Compound	Symmetry	Method	dE_g/dP [meV/GPa]	Computed derivative of the band gap with respect to ln V [eV]	Computed rate of change of the minimum vertical gap with the natural logarithm of volume [eV]	Bulk modulus under hydrostatic loading [GPa]
orthorhombic Cd3SeS2	#43	r²SCAN+rVV10	38.2	-2.29	-2.29	59.9
Sr2CdAsP	Cmc21	r²SCAN+rVV10	64.1	-3.03	-3.03	47.2